DFT results

formula; symmetry; case; method; remark; result
tetragonal Mg3HfZr12; P4/mmm; neutral Mg_Zr (site 5 of 5), 32-atom cell, from the pure elements; OFR2; doubtful: it includes the strain energy of another functional's geometry; energy of formation 0.39 eV
orthorhombic Cs4AgI3; Cmmm; Se_I (site 2 of 2), 1 in 12; WC; doubtful: it includes the strain energy of another functional's geometry; substitutional energy 2.62 eV
cubic LiZrRhSn; F-43m; Ni_Rh, 1 in 8; hybrid DFT (HSE06); doubtful: it includes the strain energy of another functional's geometry; substitutional energy 2.23 eV
hexagonal Y2IrGa3; P63/mmc; Si_Ga, 1 in 18; DFT (r2SCAN); -; substitutional energy 0.37 eV